Within PBEsol+DMFT, T′-phase lanthanum cuprate (+1.6% (100) biaxial strain) is found to have a highest long-lived on-site d-electron moment in the paramagnetic (PM) phase of 0.146 Bohr magnetons, a max. instantaneous d moment of 0.723 Bohr magnetons and a quasi-particle mass in units of the bare band mass of 1.426.
MnPbF6 [No. 2] (lattice parameters set to MnSnF6 values) was studied in HSEsol, where its calculated energy band gap equals 4.1 eV.
HgCdSeTe [R3m] was studied in DFT-r2SCAN (remark: without LO-TO splitting), where its maximum zone-center phonon frequency (no LO-TO splitting) equals 173 1/cm.
Within r2SCAN+D3(BJ), C9H9NO2 [P-1] (+2.4% biaxial strain in the (001) plane, other dimensions held) is found to have a strain-induced change in total energy of 0.923 meV per atom and a direction-averaged in-plane stress σip (positive for tension) of 0.640 GPa.
Within DFT-HSE06, LaZnSi2 [No. 11] is found to have a N(E) within ~0.2 eV of EF of 0.262 states/eV per atom.
BaNbS3 [Pm-3m] (+1% biaxial strain in the (001) plane) was studied in DFT-HSE06, where its calculated energy band gap equals 0.0 eV.
Within DFT-PBEsol, Mn2IrO4 [No. 74] (ordered Imma structure with 62% unlike-atom pairs) (remark: not the ground state) is found to have a cell volume per atom of 11 Å³ per atom.
Within DFT (LDA), Sc2Rh4Ag2B [No. 139] is found to have a N(E) within ~0.2 eV of EF of 0.319 states/eV per atom.
Within DFT-PBEsol, Li2PtBr6 [No. 225] is found to have a frequency of the lowest Γ-point optical mode (negative values denote imaginary frequencies) of -171.3 1/cm and a Δn (ne − no) of 0.000.
Within DFT-r2SCAN, Hf2IrSi2 [No. 12] is found to have a cell volume per atom of 16 Å³ per atom.
Cr3Cu [Cmmm] was studied in DFT-PBEsol, where its polycrystalline shear wave velocity equals 3.262 km/s and its elastic-constant Debye temperature TD equals 487.1 K.
Cd4Zn4Se7Te [No. 156] (shear strain of +2.25% between the [11-20] and [0001] directions) was studied in DFT-HSE06, where its calculated energy band gap equals 0.7 eV.